First-principles data

Crystal, Space group, Theory, Electron effective mass along the c axis [m_0], Electron effective mass along [100] [m_0], Electron mass parallel to the b-axis [m_0]
HgScF5, "Immm, no. 71", r²SCAN+rVV10, 0.51, 0.81, 0.95